At the transition-state theory on ωB97M-V//r2SCAN+rVV10 level, the reaction Ru(C6H6)(chd·H)* + H2 → RuH(C6H6)* + chd·H2 on amorphous SiO2 with 4.1 OH per nm², carrying the product of O-H* + Ru(C6H6)(chd) → O-Ru(C6H6)(chd·H)* (1.45 nm² cell, gas at 10 Pa) (remark: not checked against measurements; a lower path may exist; one patch of a glass that a learned potential made; the precursor's own reaction is doubtful; the reference surface relaxed to a lower form; the slab has a lower form) shows a log10 of the rate constant of the reaction from the adsorbed state in s⁻¹ (250 °C) of 1.1.